{"formula": "rhombohedral MgAl2S4", "sg": "R-3m", "xc": "rev-vdW-DF2", "magnetic moment [Bohr magnetons per atom]": 0.00}
{"formula": "tetragonal Ag15AuGa8B8O32", "sg": "I-4", "xc": "r2SCANh", "magnetic moment [Bohr magnetons per atom]": 0.00}
{"formula": "orthorhombic CsCoGeO4", "sg": "Pna2_1", "xc": "r2SCAN+U", "magnetic moment [Bohr magnetons per atom]": 0.00}
{"formula": "monoclinic Y5Ni10Al2", "sg": "Cm", "xc": "r2SCAN", "magnetic moment [Bohr magnetons per atom]": 0.00}
{"formula": "tetragonal NbMo5Si2", "sg": "P-4m2", "xc": "r2SCAN", "magnetic moment [Bohr magnetons per atom]": 0.00}
{"formula": "orthorhombic NaBe4P3", "sg": "Cmcm", "xc": "r2SCAN", "magnetic moment [Bohr magnetons per atom]": 0.00}
{"formula": "hexagonal ZrNiSn", "sg": "P-62m", "xc": "r2SCAN", "magnetic moment [Bohr magnetons per atom]": 0.00}
{"formula": "tetragonal HfZr2Ga", "sg": "P4/mmm", "xc": "r2SCAN", "magnetic moment [Bohr magnetons per atom]": 0.00}
{"formula": "α-GaPO4", "sg": "P3121", "xc": "HSEsol", "magnetic moment [Bohr magnetons per atom]": 0.00}
{"formula": "triclinic CrZr15O7N17", "sg": "P1", "xc": "r2SCAN", "remark": "the magnetic order is undecided", "magnetic moment [Bohr magnetons per atom]": 0.03}
{"formula": "tetragonal MgMn2O4", "sg": "I4_1/amd", "xc": "r2SCAN", "magnetic moment [Bohr magnetons per atom]": 0.00, "measured": "MgMn2O4 (phase not stated): saturation moment per atom = 0.029 μB (4.2 K, approximate)"}
{"formula": "hexagonal Zr4AgC2", "sg": "P6_3/mmc", "xc": "r2SCAN", "remark": "the magnetic order is undecided", "magnetic moment [Bohr magnetons per atom]": 0.10}
{"formula": "tetragonal La3Ru4Ge4", "sg": "I4/mmm", "xc": "r2SCAN", "magnetic moment [Bohr magnetons per atom]": 0.00}
{"formula": "hexagonal Ti3C", "sg": "P-6m2", "xc": "PBEsol", "magnetic moment [Bohr magnetons per atom]": 0.00}
{"formula": "monoclinic Sr24MoSi7O8", "sg": "Pm", "xc": "r2SCAN+rVV10", "magnetic moment [Bohr magnetons per atom]": 0.00}
{"formula": "Ta2B", "sg": "I4/m", "xc": "r2SCAN", "magnetic moment [Bohr magnetons per atom]": 0.00}
{"formula": "LiNbO3-type ZnSnO3", "sg": "R3c", "xc": "HSE06", "magnetic moment [Bohr magnetons per atom]": 0.00}
{"formula": "Fe19Ga3GeTe4", "sg": "Pmm2", "xc": "r2SCAN", "magnetic moment [Bohr magnetons per atom]": 1.92}
{"formula": "monoclinic Ga(OH)2Cl", "sg": "C2/c", "xc": "r2SCAN", "magnetic moment [Bohr magnetons per atom]": 0.00}
{"formula": "triclinic ordered Na0.5Li1.5MgGeSe4", "sg": "P1", "xc": "HSEsol", "magnetic moment [Bohr magnetons per atom]": 0.00}
{"formula": "BC9N2", "sg": "Pm", "xc": "r2SCAN+rVV10", "magnetic moment [Bohr magnetons per atom]": 0.01}
{"formula": "AgCuSb2S4", "sg": "P21/m", "xc": "r2SCAN+D4", "magnetic moment [Bohr magnetons per atom]": 0.00}
{"formula": "V4Mn3Co", "sg": "R-3m", "xc": "r2SCAN", "magnetic moment [Bohr magnetons per atom]": 0.26}
{"formula": "Ti3CoNi2Pt6", "sg": "P4/mmm", "xc": "r2SCAN", "magnetic moment [Bohr magnetons per atom]": 0.00}